At the r²SCAN level, Ca3CoC4 (C2/m) shows a closest C–C contact distance of 1.30 Å, a NN Co–C separation of 1.83 Å, a NN Ca–C separation of 2.52 Å and a NN Ca–Co separation of 2.70 Å.
According to r²SCAN shifted to the HSE06 gap, KN3O4 (P21/c) has a n (E ∥ b, λ = 589 nm) of 1.54, a principal refractive index at 589 nm (axis nearly normal to the ab plane) of 1.75 and a refractive index at 589 nm in a direction 8° from the a axis of 1.92.
According to r²SCAN, Zr4P3S (#166) has a principal component of the electric field gradient at the sulfur site of 0.47 ×10²¹ V/m², a S quadrupolar asymmetry parameter η_Q of 0.00, an unsigned quadrupole coupling constant (QCC) of S of 0.787 MHz and a highest nuclear quadrupole resonance frequency of sulfur of 0.393 MHz.
According to r²SCAN, Ag7S2ClF2 (#44) has a theoretical minimum vertical gap between the valence and conduction bands of 1.49 eV.
According to r²SCAN, ScAuGa2 (P4/mmm) has an unsigned quadrupole coupling constant (QCC) of Ga of 27.0 MHz and a highest nuclear quadrupole resonance frequency of gallium of 13.6 MHz.
According to r²SCAN+rVV10 shifted to the HSE06 gap, Ba11P10 (Immm) has a long-wavelength limit of the optical refractive index n_∞ of 3.01, an ε_∞ of 9.07, a n at 589 nm of 3.74, a long-wavelength Δn of 0.061, a birefringence at 589 nm of 0.093 and a lowest photon energy with direct absorption coefficient α_dir ≥ 1 μm⁻¹ of 1.48 eV.
At the r²SCAN+rVV10 level, RbAuBr2 (R-3m) shows an unsigned quadrupole coupling constant (QCC) of Br of 262 MHz and a highest nuclear quadrupole resonance frequency of bromine of 131 MHz.
At the r²SCAN level, the 119Sn Mössbauer spectrum of Mg3Sn(CO3)4 (R32) shows a Sn Mössbauer shift δ (w.r.t. CaSnO3 or SnO2) of 4.62 mm/s, a Sn quadrupole splitting of 0.35 mm/s, a principal component of the electric field gradient at the tin site of -4.18 ×10²¹ V/m² and a Sn quadrupolar asymmetry parameter η_Q of 0.00.